Calculated properties

formula  symmetry  functional  result
LiAg2TaSe4  I-4  PBEsol  hole effective mass (harmonic mean over directions) 0.785 m_e
MnRh2Al  P4/mmm  PET-OMat-S (machine-learned potential)  formation energy per atom -0.68 eV atom⁻¹